Calculated properties

[the study of adsorption in HSE06+D4 (starting from r²SCAN's structures)] cubic Cu3Sn (space group No. 221), (111) facet: S adsorption energy (HSE06+D4) = -0.90 eV